crystal; space group; measured; theory; density ρ [g/cc]; energy relative to competing phases [meV atom⁻¹]; cohesion energy [eV per atom]
lithium metagermanate; Cmc2_1; density 3.5 g/cm³ (single crystal, 293 K, ultrasonic velocity); r²SCAN; 3.53; 5; 4.72